First-principles data

Formula	Symmetry	Method	Width of the hyperbolic range of photon energy [eV]	Chroma C*	Lightness L*	Redness a*	Yellowness b*	Least plasma energy over polarisations [eV]
Lu2RuCF2	Immm	r2SCAN+rVV10	1.26	2	67	0.00	2	0.39
AsTeZr	P4/nmm, no. 129	r2SCAN+rVV10	0.46	4	76	-1	4	1.48
Sr2GaSiC6	P-6m2	r²SCAN	0.00	11	62	8	-8	1.97
Pt6ZnGa8Ge3	P-4m2	r²SCAN	0.00	17	83	5	17	5.39